Formula, Space group, System, Functional, Lowest optical-branch frequency at the BZ center (negative for an imaginary mode) [cm^-1]
wolframite-type scandium orthotantalate, -, -1.5% equibiaxial strain in (001), GGA-PBEsol, 113.8
GeSb2Se2Te2, "Imm2, no. 44", -, PET-OMAD-S (machine-learned potential), -77.12
strontiofluorite (strontium difluoride), -, -1% equibiaxial strain in (110), PET-OMat-S (machine-learned potential), 199.4
Li2NbSbO6, "R-3, no. 148", -, SevenNet-l3i5 (machine-learned potential), 125.3